GGA-PBEsol gives an ultrathin sheet of hafnium platinum sulfide (HfPtS4) (P2/m) (3-layer slab) an electron affinity of 5.29 eV.

GGA-PBEsol predicts that an ultrathin sheet of Bi6SSb2Se11 has an energy of mixing from Bi3SbSe6 and Bi3SbS6 as such sheets of 1.781 meV/atom.